First-principles data

PBEsol on r2SCAN+rVV10 geometries gives an m-HfO₂ (111) slab in vacuum (P21/c, 5 cation layers) (49 Å² surface cell, 3 H₂O added to each of the top and bottom faces) (remark: the same calculation in r2SCAN+rVV10 missed its lab check) a specific surface energy (mean of both faces, relative to the crystal and free H2O at 0 K) of -0.03 J/m2 and an energy of adsorption on the initially bare film, per H₂O (negative when energetically favoured) of -1.445 eV.